{"formula": "monoclinic magnesium zirconium tin oxide Mg4ZrSnO8", "sg": "P2/m", "xc": "rev-vdW-DF2", "electron effective mass [m_0]": 0.41}
{"formula": "rhombohedral lithium zirconium oxide Li8ZrO6", "sg": "R-3", "xc": "mBJ", "remark": "doubtful", "electron effective mass [m_0]": 3.44}
{"formula": "SnSi3", "sg": "P3", "xc": "DFT (PBEsol)", "remark": "doubtful: the gap is so narrow that the bands may be inverted", "electron effective mass [m_0]": 0.28}
{"formula": "trigonal lanthanum yttrium oxide", "sg": "P3m1", "case": "+1.5% strain along the [0001] axis, no transverse cell relaxation", "xc": "DFT (PBE)", "electron effective mass [m_0]": 1.01}
{"formula": "rock-salt strontium sulfide", "sg": "Fm-3m", "case": "at 6 gigapascals", "xc": "TPSS", "electron effective mass [m_0]": 0.38}
{"formula": "tetragonal BST50", "sg": "P4/mmm", "xc": "DFT-LDA", "electron effective mass [m_0]": 0.55}
{"formula": "Pb2ZrSnO6", "sg": "Pmm2", "case": "+1.5% uniaxial strain along [100]", "xc": "DFT (PBE)", "electron effective mass [m_0]": 0.36}
{"formula": "ScGa2AlO6", "sg": "R3", "xc": "DFT (PBEsol)", "electron effective mass [m_0]": 0.37}
{"formula": "tetragonal hafnium zirconium titanium oxide HfZr2TiO8", "sg": "I-42m", "case": "ε_[100] = -1.5%, uniaxial", "xc": "mBJ", "electron effective mass [m_0]": 3.76}
{"formula": "cubic boron phosphide", "experiment": "electron mass = 0.67 m_e (zincblende, 300 K)", "xc": "r2SCAN meta-GGA", "electron effective mass [m_0]": 0.30}
{"formula": "Cd3InAlO6", "sg": "R3m", "case": "on the lattice of Zn3InAlO6", "xc": "DFT (PBEsol)", "electron effective mass [m_0]": 0.14}
{"formula": "rhombohedral gallium aluminum oxide GaAlO3", "sg": "R32", "case": "fixed InAlO3 cell", "xc": "r2SCAN meta-GGA", "electron effective mass [m_0]": 0.27}